Simulation summary

formula & space group & system & functional & result \\
\hline
Rb3ZnH5 & I4/mcm & - & DFT-r2SCAN & shear modulus 11 GPa; Young's modulus 26 GPa \\
NaInSi$_2$O$_6$ & C2/c, monoclinic & - & r2SCAN+rVV10 & shear modulus 57 GPa; Young's modulus 147 GPa \\
ScInSe$_2$ (scandium indium selenide) & R-3m, rhombohedral & - & DFT-HSE06 & theoretical least direct gap 1.45 eV \\
Hf$_3$PbC$_2$ (hafnium lead carbide) & P6$_3$/mmc, hexagonal & - & DFT-r2SCAN & shear modulus 105 GPa; Young's modulus 259 GPa \\
Na$_2$SiTeO$_6$ & R3, rhombohedral & (0001)-oriented surface & DFT-r2SCAN & surface energy 0.4 J/m2 \\
Ba6N3Br2Cl & P-3m1 & - & DFT-HSE06 & theoretical band gap 1.9 eV \\
Ti$_3$C (titanium carbide) & Immm, orthorhombic & (010)-oriented surface & DFT-r2SCAN & surface energy 1.9 J/m2 \\
LiGe$_3$SbTe$_5$ & R3m, rhombohedral & - & HSE06+D3 & magnetic moment 0.0 μB/atom \\